Calculated properties

[hybrid DFT (HSE06)] YCa2SbO6 [Pc]: theoretical Eg^dir = 5.95 eV, theoretical SOC-corrected band gap = 5.76 eV, theoretical direct band gap with SOC = 5.95 eV
[r²SCAN+rVV10] C12H12Dy2N2O16 [P-1] (remark: 4f levels left out): theoretical Eg^dir = 3.66 eV
[DFT (r2SCAN)] VCa6N5 [P6_3/mcm]: theoretical Eg^dir = 1.47 eV
[hybrid DFT (HSE06)] SrSnSiO5 [C2/c]: theoretical Eg^dir = 5.27 eV, theoretical SOC-corrected band gap = 5.07 eV, theoretical direct band gap with SOC = 5.27 eV
[hybrid DFT (HSE06)] C11H11ClN2O3 [P-1]: theoretical Eg^dir = 3.84 eV, theoretical SOC-corrected band gap = 3.80 eV
[hybrid DFT (HSE06)] Hg2MgPbF8 [P2/m]: theoretical Eg^dir = 4.58 eV, theoretical SOC-corrected band gap = 3.75 eV, theoretical direct band gap with SOC = 4.51 eV
[hybrid DFT (HSE06)] NaSr2ReO6 [P21/c]: theoretical Eg^dir = 3.71 eV, theoretical SOC-corrected band gap = 3.54 eV, theoretical direct band gap with SOC = 3.62 eV
[hybrid DFT (HSE06)] KCsGeSe3 [C2/m]: theoretical Eg^dir = 2.53 eV, theoretical SOC-corrected band gap = 2.38 eV
[hybrid DFT (HSE06)] Mo2TaO8 [Cm]: theoretical Eg^dir = 2.03 eV
[hybrid DFT (HSE06)] CrSrKCl6 [P-31c]: theoretical Eg^dir = 4.31 eV
[hybrid DFT (HSE06)] CsLiRu2O8 [C2/m]: theoretical Eg^dir = 1.13 eV
[hybrid DFT (HSE06)] CoMgGeO4 [Imma]: theoretical Eg^dir = 3.19 eV
[hybrid DFT (HSE06)] Na2(NH3)H2 [Cm]: theoretical Eg^dir = 4.83 eV, theoretical SOC-corrected band gap = 4.25 eV
[hybrid DFT (HSE06)] Bi4P6Se18 [P-1]: theoretical Eg^dir = 2.15 eV, theoretical SOC-corrected band gap = 1.61 eV, theoretical direct band gap with SOC = 1.65 eV
[hybrid DFT (HSE06)] Cu-MOF-74 (C8H2Cu2O6): theoretical Eg^dir = 2.52 eV
[hybrid DFT (HSE06)] PuCr2CuO8 [Cmmm]: theoretical Eg^dir = 0.82 eV